[r2SCANh] KBaCeTaO₆ in #216: theoretical energy gap = 3.4 eV
[r²SCAN] LaRhSi in #129: theoretical energy gap = 0.0 eV [observed: LaRhSi (cubic, P213): band gap 0 eV (a metal, no gap)]
[DD-RSH-CAM with spin-orbit coupling] Ag₃Sn₅P₆ in #121: theoretical energy gap = 0.8 eV
[HSE06] Hg₁₁RuTe₄S₈ in #1: theoretical energy gap = 0.0 eV
[HSE06] gadolinium aluminum garnet (GdAG): theoretical energy gap = 6.0 eV [observed: optical gap 5.87 eV (garnet, UV/vis absorption)]
[r²SCAN] ZrAg₃ in #139: theoretical energy gap = 0.0 eV
[HSE06] Cs₁₂Ag₆BiTa₅Te₂₄ in #22: theoretical energy gap = 0.7 eV
[HSE06] RbNa₃O₂ in #166: theoretical energy gap = 2.3 eV
[r²SCAN] Hg₂Al₂C in #166: theoretical energy gap = 0.0 eV
[HSE06] BaCu₂O₄ in #88: theoretical energy gap = 2.3 eV
[r2SCAN+rVV10] Na2Y2Hg3 in R-3m: theoretical energy gap = 0.0 eV
[HSE06] Na₁₈LiSr₂Mg₁₉RhBi₁₉ in #1: theoretical energy gap = 0.0 eV
[HSE06] Rb2PdS in Cmcm: theoretical energy gap = 1.2 eV
[HSE06] Tl2VO4(AsO4) in I-4: theoretical energy gap = 2.8 eV
[G0W0 with spin-orbit coupling] GaSi₂As in #31: theoretical energy gap = 1.5 eV
[r²SCAN] FeNi₁₁Ga₂Al₂ in #123: theoretical energy gap = 0.0 eV